Y$_{8}$MgS$_{4}$ (space group No. 87), (101) face, 11.0 Å thin film by DFT-LDA -> electron work function 2.56 eV
CaBaSb (space group No. 129), (001) face, 17.6 Å thin film by optB86b-vdW -> electron work function 2.48 eV
Y$_{4}$LaSe$_{5}$ (space group No. 166), (11-20) face, 8.1 Å thin film by r²SCAN+D3(BJ) -> electron work function 2.74 eV
MgPd5Ag4 (space group P4/mmm), (110) surface, 4.5 Å film by HISS -> electron work function 4.62 eV
Pt$_{2}$MoGe$_{3}$ (space group No. 26), (110) face, 10.1 Å thin film by WC -> electron work function 4.76 eV
AlAu$_{2}$Pd$_{3}$ (space group No. 65), (010) face, 6.2 Å thin film by r²SCAN+SOC -> electron work function 5.05 eV
Ag$_{2}$YLa (space group No. 225), (110) face, 7.8 Å thin film by HSE06 hybrid DFT -> electron work function 3.01 eV
Ni$_{4}$Pd$_{3}$Co (space group No. 139), (100) face, 5.5 Å thin film by HSE06 hybrid DFT (remark: doubtful: the cells may be in different spin or electronic states, so their differences needn't come from the stated change) -> electron work function 4.39 eV
NiAs-type IrSb, (11-20) face, 10.0 Å thin film by optPBE-vdW -> electron work function 5.04 eV
InPdPtSc (space group No. 216), (110) face, 6.9 Å thin film by BLYP -> electron work function 3.49 eV
InMgCa (space group No. 129), (100) face, 4.4 Å thin film by r²SCAN+SOC -> electron work function 3.26 eV
Al$_{2}$In$_{3}$Ti$_{3}$, (10-10)-oriented film, roughly 13 angstroms thick, using the ordered phase's crystallographic axes, outermost aluminum atoms replaced by rhodium by DFT (PBEsol) -> electron work function 4.24 eV
NiIrSe$_{4}$ (space group No. 12), two-dimensional crystal, layer count 3 by r²SCAN+D3(BJ) -> electron work function 5.53 eV
IrRbTe$_{2}$ (space group No. 166), (11-20) face, 6.2 Å thin film by TASK -> electron work function 2.91 eV
HfSe$_{3}$ (hafnium triselenide), neutral v$_\text{Hf}$ defect in a sheet, 32-atom simulation cell by DFT (PBEsol) -> electron work function 5.35 eV
Pd$_{3}$Pt (space group No. 187), (11-20) face, 8.2 Å thin film by r²SCAN+D3(BJ)+SOC -> electron work function 4.90 eV
MgScHfFe (space group P4mm), (110) surface, 4.3 Å film by mTASK -> electron work function 3.19 eV
TiTa2C2 (space group C2/c), (110) surface, 8.8 Å film by r2SCAN meta-GGA -> electron work function 3.72 eV
In$_{3}$Ti$_{4}$Hf$_{2}$ (space group No. 12), (100) face, 20.7 Å thin film by r2SCAN meta-GGA -> electron work function 3.86 eV
AlRhCa$_{2}$ (space group No. 160), (11-20) face, 6.3 Å thin film by r2SCAN meta-GGA -> electron work function 3.23 eV
In$_{2}$Pd$_{2}$Sc (space group No. 164), (0001) face, 10.9 Å thin film by BEEF-vdW -> electron work function 4.16 eV
Co$_{2}$Si (dicobalt silicide) (space group No. 62), (110) face, 8.8 Å thin film by HSE06 hybrid DFT -> electron work function 4.53 eV
Bi$_{2}$AuSr, (100)-oriented film, thickness t ≈ 7 Å (ordered-cell indices) by DFT-LDA -> electron work function 3.38 eV
Zn$_{2}$AgY$_{3}$ (space group No. 123), (101) face, 10.1 Å thin film by r2SCAN meta-GGA -> electron work function 3.36 eV